Calculated properties

rev-vdW-DF2 run on reaction HfCp(NH)Cl2* → HfCp(NH)Cl* + Cl* on Hf/N-terminated HfN(100) finished: TS Hf···Cl distance (bond cleavage) = 3.41 Å, TS imaginary mode frequency with a frozen slab (absolute value) = 28 cm-1, net atomic Bader charges summed over the adsorbate in the transition state = -1.18 e, zero-point energy correction to the forward activation energy = 0.00 eV